crystal  space group  case  theory  remark  result
NaScMnCl6  P312, no. 149  -  MACE-MPA-0 (machine-learned potential)  doubtful: it relaxed to a cell whose proportions differ from the given one's by over 8%  lowest Γ-point phonon frequency excluding acoustic modes (imaginary reported as negative) -73.76 cm⁻¹
BeZn2Te3  P3m1, no. 156  pressure: 1.5 GPa  PET-MAD-S 1.6+D3(BJ) (machine-learned potential)  -  lowest Γ-point phonon frequency excluding acoustic modes (imaginary reported as negative) 42.67 cm⁻¹
Ga5N3P2  R-3m  -  PET-OMAD-S (machine-learned potential)  -  lowest Γ-point phonon frequency excluding acoustic modes (imaginary reported as negative) 66.45 cm⁻¹
AgIn3As2S2  P-4m2, no. 115  pressure: 1.5 GPa  MACE-MPA-0 (machine-learned potential)  -  lowest Γ-point phonon frequency excluding acoustic modes (imaginary reported as negative) 41.62 cm⁻¹
VNbMoP3  R3, no. 146  -  HSE  -  lowest Γ-point phonon frequency excluding acoustic modes (imaginary reported as negative) 210.7 cm⁻¹
Ca2MoO5  C2, no. 5  pressure: 6 GPa  r²SCAN  -  lowest Γ-point phonon frequency excluding acoustic modes (imaginary reported as negative) 160.6 cm⁻¹
PbZn3Se2Te2  Amm2, no. 38  -  r²SCAN  -  lowest Γ-point phonon frequency excluding acoustic modes (imaginary reported as negative) 33.76 cm⁻¹; average high-frequency dielectric constant 8.878; directionally averaged long-wavelength refractive index 2.980
TbY2Si6  R-3m, no. 166  -  GGA-PBEsol  not the ground state  lowest Γ-point phonon frequency excluding acoustic modes (imaginary reported as negative) 96.17 cm⁻¹
Hf2TaMo3  Cmm2, no. 35  -  PET-OMAD-S (machine-learned potential)  -  lowest Γ-point phonon frequency excluding acoustic modes (imaginary reported as negative) 28.43 cm⁻¹
PbTe  P4_2/mnm, no. 136  fixed HgTe cell  DFT-LDA  -  lowest Γ-point phonon frequency excluding acoustic modes (imaginary reported as negative) -62.58 cm⁻¹
ordered In0.8Ga0.2P  Imm2, no. 44  -  PET-OMAD-S+D3(BJ) (machine-learned potential)  -  lowest Γ-point phonon frequency excluding acoustic modes (imaginary reported as negative) 52.97 cm⁻¹; orientation-averaged phonon thermal conductivity at room temperature 28.25 W/(m K); mean κ_lat of the monoisotopic crystal at room temperature 28.53 W/(m K)
GeAs2Te4  R-3m, no. 166  (0001) plane strained biaxially by +1.2%  rVV10  -  lowest Γ-point phonon frequency excluding acoustic modes (imaginary reported as negative) -79.44 cm⁻¹